{"formula": "orthorhombic Hf3 Pt2 Sc1", "sg": "Pmc2₁, orthorhombic", "case": "(010) facet, film 8.1 angstroms in thickness", "xc": "PBEsol", "density of states within about 0.2 eV of the Fermi level [states/eV per atom]": 1.118}
{"formula": "monoclinic Sb1 Sc1 Se3", "sg": "P2₁/m, monoclinic", "case": "sheet, layer count 1", "xc": "BEEF-vdW", "cleavage energy [J/m2]": 0.19}
{"formula": "La2RhSn4", "sg": "Amm2", "case": "(110) surface, 4.8 Å film", "xc": "HSE12s", "density of states within about 0.2 eV of the Fermi level [states/eV per atom]": 0.476}
{"formula": "tetragonal As1 Ge1 Ru2 Sr1", "sg": "I4mm, tetragonal", "case": "(100) facet, film 8.5 angstroms in thickness", "xc": "r²SCAN+rVV10", "density of states within about 0.2 eV of the Fermi level [states/eV per atom]": 0.713}
{"formula": "tetragonal Mn1 Sc1 Si1", "sg": "P4/nmm, tetragonal", "case": "(001) facet, film 13.3 angstroms in thickness", "xc": "HSE06", "work function [eV]": 3.14}
{"formula": "tetragonal B4 Co4 Mg1 Sc1", "sg": "P4/mmm, tetragonal", "case": "neutral magnesium vacancy (VMg), 40-atom supercell, elemental reference states", "xc": "r2SCAN", "defect formation energy [eV]": 2.57}
{"formula": "orthorhombic Ir1 Si1 Ta1", "sg": "Pnma, orthorhombic", "case": "neutral interstitial carbon atom (Cᵢ), cell size N_atoms = 24", "xc": "PBEsol", "density of states within about 0.4 eV of the Fermi level [states/eV per atom]": 0.355}
{"formula": "MgHgO2", "sg": "C2/c", "case": "(001) surface, 10.7 Å film", "xc": "r²SCAN-L", "ionization energy [eV]": 5.72}
{"formula": "monoclinic calcium pyrotantalate", "sg": "C2/m, monoclinic", "case": "(110) facet, film 5.4 angstroms in thickness", "xc": "PET-MAD-S 1.6 (machine-learned potential)", "surface energy [J/m2]": 0.92}
{"formula": "monoclinic Cd2 Hg1 Se1 Te2", "sg": "Cm, monoclinic", "xc": "HSE06", "calculated widest gap near the Fermi level [eV]": 0.830, "calculated gap between filled and empty levels [eV]": 0.830}
{"formula": "tetragonal N3 Y4", "sg": "I4/mmm, tetragonal", "case": "(100) facet, film 12.2 angstroms in thickness", "xc": "SOGGA", "work function [eV]": 2.30}
{"formula": "TiIrGe", "sg": "P-62c", "case": "Nb substituting for Ti, 1 in 12", "xc": "r2SCAN", "density of states within about 0.4 eV of the Fermi level [states/eV per atom]": 0.367}
{"formula": "orthorhombic Ga1 Si3 Ti2", "sg": "Amm2, orthorhombic", "xc": "r2SCAN", "lattice constant a [Å]": 3.588, "lattice constant b [Å]": 3.582, "lattice constant c [Å]": 13.61, "density [g/cm³]": 4.741, "mean distance to the nearest neighbour [Å]": 2.511, "shortest distance between two atoms [Å]": 2.408}
{"formula": "tetragonal Hf2 Mn1 Rh1", "sg": "P4/mmm, tetragonal", "case": "(110) facet, film 8.9 angstroms in thickness", "xc": "PET-OMat-S (machine-learned potential)", "surface energy [J/m2]": 2.03}
{"formula": "Ca2Cu4AlGe3", "sg": "C222", "xc": "PBEsol", "density of states within about 0.4 eV of the Fermi level [states/eV per atom]": 0.385}
{"formula": "trigonal Hf3 S10 Ta1 Zr1", "sg": "P3m1, trigonal", "case": "neutral sulfur vacancy (VS) (site 5 of 10), cell size N_atoms = 45", "xc": "HISS", "density of states within about 0.4 eV of the Fermi level [states/eV per atom]": 0.272}